First-principles data

[LDA] SnSO (P213): mixing enthalpy with respect to Pa-3 SnO2 and Pa-3 SnS2 = 73.57 meV per atom